DFT results

r²SCAN+rVV10 gives atomic Cl adsorbed on Ru(0001), with a quarter layer of O in hcp hollows (2×2) (0.99 adsorbates per nm²) a sum of the net atomic Bader charges over the adsorbate of -0.43 e, a ΔΦ$_{ads}$ of -0.07 eV and an absolute value of the Hirshfeld magnetic moment on the adsorbate of 0.00 μB.